Calculated properties

r2SCAN+U gives Mn3Cr3O8 [C2/m, No. 12] a lattice vibrational free energy at 50 K of 71 meV/atom, a lattice vibrational free energy at 100 K of 70 meV/atom, a lattice vibrational free energy at 200 K of 64 meV/atom, a lattice vibrational free energy at 298 K of 50 meV/atom, a lattice vibrational free energy at 600 K of -25 meV/atom and a lattice vibrational free energy at 1000 K of -181 meV/atom.